Simulation summary

Formula, Space group, System, Theory, Remark, "Minimum resonant phonon-scattering frequency, sharp or broad, from the phase shifts δ(ω) [THz]"
3C-SiC, "F-43m, No. 216", "Cu in an interstitial position (Cu_i), q = +1", r²SCAN + T-matrix, not checked against measurements; the defect's scattering is probably a little low; a charged defect's resonance can depend on the cell's size, 4.8
ZnInGaO4, R3m, "W on Ga's site, ordered model, charge +3", HSE06 (partly with r²SCAN force constants) + T-matrix, "not checked against measurements; the defect's scattering is probably a little low; a charged defect's resonance can depend on the cell's size; the real, disordered material conducts heat much less well", 3.0
rutile SnO2, P42/mnm, "S on O's site, neutral", HSE06 (partly with r²SCAN force constants) + T-matrix, not checked against measurements, 3.0
beta-Ga2O3, C2/m, "vacancy on O's site, threefold (two tetrahedral Ga neighbors) O site, neutral", HSE06 (partly with r²SCAN force constants) + T-matrix, not checked against measurements; a lower structure may have been missed; this charge state may not be the stable one, 3.7